DFT results

Q: What does DD-r²SCANH with spin-orbit coupling give for In2(N2H6)F8·2H2O (space group P-1)?
A: The smallest vertical gap relative to the band gap Eg, both from DD-r2SCANH is 0.06 eV.

Q: What does DD-r²SCANH with spin-orbit coupling give for ordered CdSe0.2S0.8 (space group I-4m2)?
A: The smallest vertical gap relative to the band gap Eg, both from DD-r2SCANH is 0.00 eV.

Q: What does DD-r²SCANH with spin-orbit coupling give for Pb5Zr2Ti3O15 (space group Pmm2)?
A: The smallest vertical gap relative to the band gap Eg, both from DD-r2SCANH is 0.17 eV.

Q: What does DD-r²SCANH with spin-orbit coupling give for AgZn2GaS4 (space group I-42m)?
A: The smallest vertical gap relative to the band gap Eg, both from DD-r2SCANH is 0.00 eV.